{"formula": "Cl-covered m-HfO₂(1̄11) (terminal: 2.3 nm⁻², bridging: 6.9 nm⁻²)", "case": "reaction Cl* + HfCp(NMe2)3 → NMe2* + Hf(C5H5)Cl(NMe2)2 (HfCp(NMe2)3 = (cyclopentadienyl)tris(dimethylamido)hafnium), surface cell area 1.31 nm², p = 10 Pa", "xc": "transition-state theory on rev-vdW-DF2//r2SCAN+rVV10", "remark": "this method missed its lab check on sticking probabilities; includes the strain of a crowded layer", "Arrhenius activation energy of the reaction from the adsorbed state (250 °C) [eV]": 1.89, "log10 of the rate constant of the reaction from the adsorbed state in s⁻¹ (250 °C)": -7.3, "log10 of the reverse rate constant in s⁻¹ (250 °C)": -6.1, "log10 of the reaction probability per collision (250 °C)": -20.9}
{"formula": "β-phase Si₃N₄ (0001) facet with areal densities [Si-H] = 6.0 nm⁻² and [NH] = 6.0 nm⁻²", "case": "bis(ethylcyclopentadienyl)ruthenium adsorbed, 1.50 nm² supercell", "xc": "HSE06-D3(BJ)//r2SCAN+rVV10", "remark": "not checked against measurements", "molecular adsorption energy (negative if bound) [eV]": -0.93}
{"formula": "bare W(110)", "case": "tetrakis(dimethylamido)hafnium adsorbed on a full inhibitor layer of (3-aminopropyl)triethoxysilane (bound by APTES → SiC7H18NO2* + C2H5O*; 1.3 per nm²), 1.48 nm² cell", "xc": "transition-state theory on r2SCAN+rVV10", "remark": "not checked against measurements; the reference layer relaxed to a lower form; with estimated vibrations", "log10 of the rate constant of molecular desorption in s⁻¹ (150 °C)": 11.9}
{"formula": "Cu2O(100) with 5.6 bridging OH per nm² (a model of copper's native oxide), carrying the product of O-H* + MoOCl4 → O-MoOCl3* + HCl", "case": "reaction MoOCl3* + H2 → MoHCl3(OH)*, 1.43 nm² cell", "xc": "rev-vdW-DF2//r2SCAN+rVV10", "remark": "not checked against measurements; the precursor's own reaction is doubtful", "activation barrier (from the adsorbed state) [eV]": 1.58, "transition-state energy (relative to the separated reactants) [eV]": 1.48, "reaction energy (from the separated reactants to the adsorbed products) [eV]": 0.73}